{"compound": "YRuAl11", "space_group": "C2/m", "system": "Sr substituting for Y, 1 in 4", "method": "HSE06", "substitution energy E_sub [eV]": 0.73}
{"compound": "CaIrO3-type GeMgO3", "system": "Sr on the Mg site, 1/6 substitution", "method": "SevenNet-0 (machine-learned potential)", "substitution energy E_sub [eV]": 0.63}
{"compound": "Cd5HgMgTe7", "space_group": "P1", "system": "Bi on the Te site (site 5 of 7), 1/14 substitution", "method": "MACE-MPA-0 (machine-learned potential)", "substitution energy E_sub [eV]": 1.38}
{"compound": "CaPt3Sc2", "space_group": "P4/mmm", "system": "Cd on the Ca site, 1/4 substitution", "method": "r²SCAN+SOC", "remark": "doubtful: it includes the strain energy of another functional's geometry", "substitution energy E_sub [eV]": 0.96}
{"compound": "ordered HfSe1.8Te0.2", "space_group": "P3m1", "system": "Sb on the Se site (site 1 of 9), 1/27 substitution", "method": "rMS-RPBEl", "remark": "doubtful: it includes the strain energy of another functional's geometry", "substitution energy E_sub [eV]": 2.73}
{"compound": "ordered Sn0.4Si0.6", "space_group": "Cm", "system": "Sb on the Sn site (site 1 of 4), 1/12 substitution", "method": "r²SCAN", "substitution energy E_sub [eV]": 0.70}
{"compound": "NiPt2Y3", "space_group": "P21/m", "system": "Sr on the Y site (next to 1 Ni and 6 Pt), 1/12 substitution", "method": "HSE06", "substitution energy E_sub [eV]": 1.47}
{"compound": "KRb3Sn2Zn2", "space_group": "Pm", "system": "Sr on the Rb site (site 3 of 3), 1/12 substitution", "method": "r²SCAN", "substitution energy E_sub [eV]": 0.01}